## tantalum titanium boride TaTiB2 (space group R-3m, #166), (10-10)-oriented surface, 5.6 Å slab
SevenNet-l3i5 (machine-learned potential) results
surface energy: 2.03 J/m²

## Sc2O3 (space group R-3), (11-20) surface, 8.1 Å film
MACE-MPA-0 (machine-learned potential) results
surface energy: 1.32 J/m²

## titanium palladium silicide TiPdSi2 (space group Pmn21, #31), (100)-oriented surface, 5.9 Å slab
GGA-PBE results
remark: doubtful: it includes the strain energy of another functional's geometry
surface energy: 1.13 J/m²

## intermetallic EuIn2Bi2 (space group P-3m1, #164), (10-10)-oriented surface, 9.2 Å slab
PET-OMat-S (machine-learned potential) results
surface energy: 0.43 J/m²

## intermetallic La3Ga (space group Pm-3m, #221), (111)-oriented surface, 5.7 Å slab
LDA (VWN) results
remark: doubtful: it includes the strain energy of another functional's geometry
surface energy: 0.85 J/m²

## fcc Al, (001)-oriented surface, 10.0 Å slab
DFT-LDA results
surface energy: 1.13 J/m²
experiment: Al (Fm-3m): mean surface energy 0.98 J/m² (crystal-vapor)

## yttrium aluminum silicide YAl2Si2 (space group P-3m1, #164), (11-20)-oriented surface, 6.3 Å slab
r2SCAN+SOC results
remark: doubtful: it includes the strain energy of another functional's geometry
surface energy: 1.14 J/m²

## HfWTe8 (space group P422), (110) surface, 18.7 Å film
PET-OMat-S (machine-learned potential) results
surface energy: 0.09 J/m²

## epsilon-Cu3Sn (space group Pmmn, #59), (100)-oriented surface, 6.4 Å slab
GGA-PBEsol results
surface energy: 1.10 J/m²

## CdGePAs (space group R3m, #160), (11-20)-oriented surface, 8.2 Å slab
GGA-PBEsol results
surface energy: 0.47 J/m²

## fluorite-type AuIn2, (111)-oriented surface, 7.5 Å slab
GGA-PBE results
remark: doubtful: it includes the strain energy of another functional's geometry
surface energy: 0.46 J/m²

## NaBiS2 (space group R-3m), (11-20) surface, 8.1 Å film
GGA-PBE results
surface energy: 0.34 J/m²

## wurtzite ZnTe (space group P63mc, #186), (10-10)-oriented surface, 14.8 Å slab
rev-vdW-DF2 results
remark: doubtful: it includes the strain energy of another functional's geometry
surface energy: 0.35 J/m²
experiment: ZnTe (F-43m): surface energy 0.56 J/m² ((110) face, fracture energy, fracture experiments)

## Hf2ZrCN2 (space group P-3m1, #164), (10-10)-oriented surface, 8.4 Å slab
r2SCAN meta-GGA results
remark: doubtful: it includes the strain energy of another functional's geometry
surface energy: 2.94 J/m²

## TaWN2 (space group P-6m2), (11-20) surface, 8.7 Å film
GGA-PBE results
surface energy: 2.04 J/m²

## L12 Ni3Mn (space group Pm-3m, #221), (111)-oriented surface, 6.1 Å slab
PET-OMat-S (machine-learned potential) results
surface energy: 2.06 J/m²

## Al4BSb5 (space group Imm2, #44), (100)-oriented surface, 4.2 Å slab
GGA-PBE results
remark: doubtful: it includes the strain energy of another functional's geometry
surface energy: 0.44 J/m²

## intermetallic Cu4Al3 (space group C2/m, #12), (100)-oriented surface, 12.7 Å slab
GGA-PBEsol results
surface energy: 1.53 J/m²

## BP (space group R-3m), (11-20) surface, 9.7 Å film
GGA-PBEsol results
remark: doubtful: it includes the strain energy of another functional's geometry
surface energy: 2.14 J/m²

## In2NP (space group P3m1, #156), (11-20)-oriented surface, 5.8 Å slab
GGA-PBE results
surface energy: 0.53 J/m²

## intermetallic Nb3Sn (space group Pm-3m, #221), (111)-oriented surface, 7.2 Å slab
GGA-PBE results
surface energy: 1.68 J/m²

## intermetallic Ni3Cd2Sn2 (space group C2/m, #12), (001)-oriented surface, 9.8 Å slab
GGA-PBE results
surface energy: 0.79 J/m²

## intermetallic AlCu (space group P4/mmm, #123), (110)-oriented surface, 9.8 Å slab
EAM (force field) results
surface energy: 1.43 J/m²

## GaAl2AsSb2 (space group Imm2, #44), (100)-oriented surface, 6.4 Å slab
PBE+D3(BJ) results
remark: doubtful: it includes the strain energy of another functional's geometry
surface energy: 0.78 J/m²

## zincblende TaC, (110)-oriented surface, 5.1 Å slab
GGA-PBEsol results
surface energy: 2.37 J/m²
experiment: TaC (phase not stated): mean surface energy 1.29 J/m² (1373 K)

## ZrGeO4 (space group I41/a, #88), (001)-oriented surface, 8.0 Å slab
GGA-PBE results
surface energy: 0.84 J/m²

## trigonal Te (space group P3121), (0001) surface, 6.0 Å film
MACE-MPA-0 (machine-learned potential) results
remark: doubtful
surface energy: 0.27 J/m²

## Hf3C2N (space group Immm, #71), (010)-oriented surface, 9.1 Å slab
AM05 results
remark: doubtful: it includes the strain energy of another functional's geometry
surface energy: 1.85 J/m²

## sodium zinc antimonide NaZnSb (space group P4/nmm, #129), (100)-oriented surface, 4.4 Å slab
GGA-PBEsol results
surface energy: 0.41 J/m²

## intermetallic AgCu2AuSn2 (space group I4mm, #107), (100)-oriented surface, 8.2 Å slab
PET-MAD-S 1.6 (machine-learned potential) results
surface energy: 0.87 J/m²

## AlBSb2 (space group R3m, #160), (11-20)-oriented surface, 4.0 Å slab
WC results
remark: doubtful: it includes the strain energy of another functional's geometry
surface energy: 0.47 J/m²

## fcc Cu, (111)-oriented surface, 10.3 Å slab
GGA-PBEsol results
surface energy: 1.62 J/m²
experiment: Cu (Fm-3m): mean surface energy 1.67 J/m²